Simulation summary

Formula; Space group; Case; Method; Remark; Lowest resonant phonon-scattering frequency (sharp or broad, from the scattering phase shifts) [THz]
C; Fd-3m; interstitial Cl atom (Cl_i), charge state -1; r2SCAN + T-matrix; not checked against measurements; 7.8
AlN; -; Ru at the Al position (RuAl), charge state +1; PBEsol (partly with r2SCAN force constants) + T-matrix; "not checked against measurements; the defect's scattering is probably a little low; a charged defect's resonance can depend on the cell's size; from a small supercell, whose images affect the defect strongly"; 2.6
4H-SiC; P6_3mc; Ni at the C position (NiC), 4H, C(k) site, neutral charge state; r2SCAN + T-matrix; not checked against measurements; 4.1
beta-Ga2O3; -; H at the O position (HO), threefold-coordinated O site (two tetrahedral Ga neighbors), +1 charge state; HSE06 (partly with r2SCAN force constants) + T-matrix; "not checked against measurements; the defect's scattering is probably a little low; a charged defect's resonance can depend on the cell's size"; 3.2
β-Si3N4; -; H at the N position (HN), +2 charged defect at the 2c N site on the threefold rotation axis; HSE06 (partly with r2SCAN force constants) + T-matrix; "not checked against measurements; the defect's scattering is probably a little low; a charged defect's resonance can depend on the cell's size; this method makes the pure crystal's conductivity far too high; rough, as a distortion around the defect is nearly unstable"; 3.7
ZnInGaO4; R3m; Co at the Ga position (CoGa), chemically ordered model, uncharged defect, 2 unpaired e⁻; r2SCAN + T-matrix; "not checked against measurements; leaves out scattering by the defect's spin or reorientation; the real, disordered material conducts heat much less well"; 4.9